compound, symmetry, functional, result
hexagonal Ca3SbBO3, P63/mmc, r²SCAN shifted to the HSE06 gap, "n_o(589 nm) 2.47; n (E ∥ c, λ = 589 nm) 2.36"
monoclinic Na2CeScSe4, P2/m, r²SCAN+rVV10 shifted to the HSE06 gap, refractive index at 589 nm normal to the ab plane 2.22; index of refraction along b at a wavelength of 589 nm 2.39; RI at 589 nm (along a) 2.40
NaAcSe2, R-3m, r²SCAN+rVV10 shifted to the HSE06 gap, "n_o(589 nm) 2.44; n (E ∥ c, λ = 589 nm) 2.32"
orthorhombic KLi2Bi, Pmmn, r²SCAN shifted to the HSE06 gap + SOC, "RI at 589 nm (along a) 3.42; index of refraction along b at a wavelength of 589 nm 3.25; n (E ∥ c, λ = 589 nm) 3.58"
triclinic Sr4Nb3O10(PO4), P1, r²SCAN shifted to the HSE06 gap, refractive index at 589 nm in a direction 20° from the a axis 1.99; refractive index n for 589 nm light polarised at 42° to the c axis 2.00; real part of the refractive index at 589 nm with the electric field 40° off the b axis 2.07
tetragonal AgIn3As2S2, P-4m2, r²SCAN+rVV10 shifted to the HSE06 gap, "n_o(589 nm) 3.06; n (E ∥ c, λ = 589 nm) 3.07"
orthorhombic ordered Cu2Br0.5Cl2.5, Pmmn, r²SCAN shifted to the HSE06 gap, "RI at 589 nm (along a) 1.34; index of refraction along b at a wavelength of 589 nm 1.12; n (E ∥ c, λ = 589 nm) 0.94"
tetragonal FeClF, P42/mmc, r²SCAN+U shifted to the HSE06 gap, "n_o(589 nm) 1.78; n (E ∥ c, λ = 589 nm) 1.81"
orthorhombic C2H6Se2, Fdd2, r²SCAN+rVV10 shifted to the HSE06 gap, "RI at 589 nm (along a) 1.82; index of refraction along b at a wavelength of 589 nm 2.32; n (E ∥ c, λ = 589 nm) 1.82"
Tl4Nd3BiS8, R-3m, r²SCAN+rVV10 shifted to the HSE06 gap, "n_o(589 nm) 3.09; n (E ∥ c, λ = 589 nm) 3.11"
CrPO4·H2O, C2/c, r²SCAN+U shifted to the HSE06 gap, refractive index n for 589 nm light polarised at 55° to the c axis 1.71; index of refraction along b at a wavelength of 589 nm 1.78; refractive index at 589 nm in a direction 29° from the a axis 1.84
Na3Ni2ScO6, C2/m, r²SCAN+U shifted to the HSE06 gap, refractive index n for 589 nm light polarised at 13° to the c axis 1.96; refractive index at 589 nm in a direction 33° from the a axis 2.34; index of refraction along b at a wavelength of 589 nm 2.59
triclinic TlUH2Cl8, P-1, r²SCAN+rVV10 shifted to the HSE06 gap, refractive index at 589 nm in a direction 28° from the a axis 1.76; real part of the refractive index at 589 nm with the electric field 31° off the b axis 1.79; refractive index n for 589 nm light polarised at 5° to the c axis 1.86
monoclinic Pb2(OH)2BrCl, Cm, r²SCAN shifted to the HSE06 gap, refractive index at 589 nm normal to the ab plane 2.08; index of refraction along b at a wavelength of 589 nm 2.18; RI at 589 nm (along a) 2.31
CsEuVS4, P21/m, r²SCAN+rVV10 shifted to the HSE06 gap, refractive index at 589 nm in a direction 40° from the a axis 2.00; index of refraction along b at a wavelength of 589 nm 2.28; refractive index n for 589 nm light polarised at 21° to the c axis 2.34
monoclinic SrCeBr6, C2/c, r²SCAN+rVV10 shifted to the HSE06 gap, refractive index n for 589 nm light polarised at 30° to the c axis 1.99; refractive index at 589 nm in a direction 19° from the a axis 2.01; index of refraction along b at a wavelength of 589 nm 2.03